Simulation summary

When a neutral antimony-on-titanium antisite (14-fold site) in hexagonal Ti6CoSb2 (P-62m, No. 189) (27-atom simulation cell) is calculated with r²SCAN, the electronic DOS in a window of about ±0.4 eV centered on the Fermi energy is 0.803 states/eV per atom.
We ran r2SCAN+D3(BJ)-ATM+SOC on a neutral tantalum-on-ruthenium antisite (next to 4 Ta and 4 Ti) in trigonal Ti3Ta2NbRu6 (P-3m1, No. 164) (36-atom simulation cell) and found that its electronic DOS in a window of about ±0.4 eV centered on the Fermi energy is 0.747 states/eV per atom.
We ran rMS-RPBEl on a neutral vacant aluminum site (site 3 of 3) in tetragonal Y2NiAl8 (P4/mmm, No. 123) (33-atom simulation cell) and found that its electronic DOS in a window of about ±0.4 eV centered on the Fermi energy is 0.312 states/eV per atom.
We ran HSE on a neutral vacant palladium site (6-fold site) in tetragonal Pd5CuSe8 (I-4m2, No. 119) (28-atom simulation cell) and found that its electronic DOS in a window of about ±0.4 eV centered on the Fermi energy is 0.361 states/eV per atom.
We ran r²SCAN on tetragonal TiPtAl5 (P4/mmm, No. 123) and found that its electronic DOS in a window of about ±0.4 eV centered on the Fermi energy is 0.445 states/eV per atom.
We ran GGA-PBEsol on monoclinic Sr3Au2In7 (C2/m, No. 12) and found that its electronic DOS in a window of about ±0.4 eV centered on the Fermi energy is 0.433 states/eV per atom.
We ran optPBE-vdW on a neutral vacant titanium site in trigonal Hf2TiTe6 (P-3m1, No. 164) (36-atom simulation cell) (remark: doubtful: the average over energy may be far from the value at the Fermi level itself, and can even change the other way) and found that its electronic DOS in a window of about ±0.4 eV centered on the Fermi energy is 0.357 states/eV per atom.
When orthorhombic BaSrRh2Co2Sn4 (Imma, No. 74) is calculated with HISS, the electronic DOS in a window of about ±0.4 eV centered on the Fermi energy is 0.478 states/eV per atom.
We ran r²SCAN on Ga substituting for Nb (4-fold site) in Nb3Si2 (P4/mbm) (1 in 18) and found that its electronic DOS in a window of about ±0.4 eV centered on the Fermi energy is 0.471 states/eV per atom.
We ran HSEsol+SOC on La substituting for Ba in Ba2PdCuAl6 (R-3m) (1 in 8) and found that its electronic DOS in a window of about ±0.4 eV centered on the Fermi energy is 0.257 states/eV per atom.
We ran GAM on a neutral vacant tantalum site (next to 1 Nb and 7 W) in trigonal ordered Ta0.75Nb0.25W2 (P3m1, No. 156) (36-atom simulation cell) and found that its electronic DOS in a window of about ±0.4 eV centered on the Fermi energy is 0.595 states/eV per atom.
When trigonal Sc2Ir3Ga (P-3m1, No. 164) is calculated with GGA-PBEsol, the electronic DOS in a window of about ±0.4 eV centered on the Fermi energy is 0.208 states/eV per atom.
We ran rev-vdW-DF2 on Hf3Ti2In3 (P63/mcm) and found that its electronic DOS in a window of about ±0.4 eV centered on the Fermi energy is 1.052 states/eV per atom.
We ran HSE on Zr5Zn2Sn (Fmmm) and found that its electronic DOS in a window of about ±0.4 eV centered on the Fermi energy is 1.072 states/eV per atom.
When a copper-on-rhodium substitution (next to 4 Rh, 8 Ti and 2 V) in monoclinic Ti6VRh5 (C2/m, No. 12) (1 out of 15) is calculated with GGA-PBEsol, the electronic DOS in a window of about ±0.4 eV centered on the Fermi energy is 0.871 states/eV per atom.
We ran HSE on a gallium-on-zinc substitution in tetragonal Ir3Zn (I4/mmm, No. 139) (1 out of 8) and found that its electronic DOS in a window of about ±0.4 eV centered on the Fermi energy is 0.413 states/eV per atom.
When a neutral iron-on-nickel antisite (next to 4 Fe and 8 Ni) in tetragonal CrFe2Ni5 (I4/mmm, No. 139) (32-atom simulation cell) is calculated with r²SCAN, the electronic DOS in a window of about ±0.4 eV centered on the Fermi energy is 0.890 states/eV per atom, the DOS spin polarization near EF is -2.40 %, the cell spin magnetic moment is 45.44 Bohr magnetons and the maximum site-projected spin moment is 2.888 Bohr magnetons.
We ran DFT-LDA on rhombohedral Ba3Au2In7 (R-3m, No. 166) and found that its electronic DOS in a window of about ±0.4 eV centered on the Fermi energy is 0.496 states/eV per atom.
When Pd6BBi2 (Fm-3m) is calculated with MGGAC, the electronic DOS in a window of about ±0.4 eV centered on the Fermi energy is 0.537 states/eV per atom.
We ran N12 on a neutral Nb vacancy (site 3 of 3) in Hf3TaNb3C7 (Cm) (42-atom cell) and found that its electronic DOS in a window of about ±0.4 eV centered on the Fermi energy is 0.315 states/eV per atom.
We ran HSE on triclinic ordered Sn0.0625Ge0.6875Si0.25 (P1, No. 1) and found that its electronic DOS in a window of about ±0.4 eV centered on the Fermi energy is 0.019 states/eV per atom.
When tetragonal Ca2Pt3CuAl4 (P-4m2, No. 115) is calculated with GGA-PBEsol (remark: doubtful: it relaxed to a cell whose proportions differ from the given one's by over 8%), the electronic DOS in a window of about ±0.4 eV centered on the Fermi energy is 0.501 states/eV per atom.
We ran MS1 on monoclinic La8Sb3As2S3 (C2/m, No. 12) and found that its electronic DOS in a window of about ±0.4 eV centered on the Fermi energy is 0.361 states/eV per atom and its alloy formation enthalpy from the R-3m parent compounds La8As5S3 and La8Sb5S3 is 27.51 meV atom⁻¹.
When orthorhombic Cu4Ni2InSn (Imma, No. 74) is calculated with GGA-PBEsol, the electronic DOS in a window of about ±0.4 eV centered on the Fermi energy is 0.437 states/eV per atom and the largest normal-mode wavenumber at the simulation cell's Brillouin-zone center is 238.9 cm⁻¹.
We ran WC on orthorhombic Y6Ru5Ag (Immm, No. 71) and found that its electronic DOS in a window of about ±0.4 eV centered on the Fermi energy is 0.686 states/eV per atom.
When a bismuth-on-selenium substitution (site 4 of 4) in trigonal SnPtSe4 (P-3m1, No. 164) (1 out of 24) is calculated with SCAN+rVV10, the electronic DOS in a window of about ±0.4 eV centered on the Fermi energy is 0.259 states/eV per atom.
When a neutral Ge-on-As antisite in La2Ni2GeAs (P-6m2) (24-atom cell) is calculated with GGA-PBEsol, the electronic DOS in a window of about ±0.4 eV centered on the Fermi energy is 0.778 states/eV per atom.
When an yttrium-on-manganese substitution in Cu3Au-type MnNi3 (1 out of 8) is calculated with GGA-PBEsol, the electronic DOS in a window of about ±0.4 eV centered on the Fermi energy is 1.127 states/eV per atom, the DOS spin polarization near EF is 13.58 %, the cell spin magnetic moment is 32.37 Bohr magnetons and the maximum site-projected spin moment is 3.134 Bohr magnetons.
We ran SOGGA on orthorhombic ScGeTe4 (Cmc2_1, No. 36) and found that its electronic DOS in a window of about ±0.4 eV centered on the Fermi energy is 0.424 states/eV per atom.
We ran r²SCAN on a neutral gold-on-copper antisite in orthorhombic AuCu (Pmma, No. 51) (32-atom simulation cell) and found that its electronic DOS in a window of about ±0.4 eV centered on the Fermi energy is 0.270 states/eV per atom.
When monoclinic Nb2TiVS6O2 (C2/m, No. 12) is calculated with MS0, the electronic DOS in a window of about ±0.4 eV centered on the Fermi energy is 0.179 states/eV per atom, the DOS spin polarization near EF is 27.09 % and the maximum site-projected spin moment is 1.902 Bohr magnetons.
We ran r²SCAN on a neutral He interstitial in La2Ir4InAs3 (P-4m2) (30-atom cell) and found that its electronic DOS in a window of about ±0.4 eV centered on the Fermi energy is 0.452 states/eV per atom.